Simulation summary

With DD-PBE0 on HSE06 geometries, we obtain for a B substitutional on Ga adjacent to a Ca substitutional on Ga in wurtzite GaN (space group P6<sub>3</sub>mc) (charge 0, spin 1/2, about Cs symmetry, nucleus: Ga with 4 N at 1.95 Å, 3.46 Å from the atom with the most spin) (remark: the isotropic part lacks core polarization) an isotropic hf interaction constant a of ⁶⁹Ga of -9.49 MHz and a ⁶⁹Ga anisotropic hyperfine parameter b (A∥ = a + 2b) of 0.49 MHz.